[DFT-HSE06] ZnAl4As4Se (space group R3m), wavelength: 589: n(589 nm, HSE06) = 2.93, double refraction at 589 nm calculated from HSE06 hybrid-functional bands = 0.020
[DFT-HSE06] Y2O2Te (space group I4/mmm), wavelength: 589: n(589 nm, HSE06) = 2.61, double refraction at 589 nm calculated from HSE06 hybrid-functional bands = 0.359
[DFT-HSE06] alpha-CaF2, wavelength: 589: n(589 nm, HSE06) = 1.45, double refraction at 589 nm calculated from HSE06 hybrid-functional bands = 0.000
[DFT-HSE06] Ta2O5 (space group Pmmn), wavelength: 589: n(589 nm, HSE06) = 2.08, double refraction at 589 nm calculated from HSE06 hybrid-functional bands = 0.270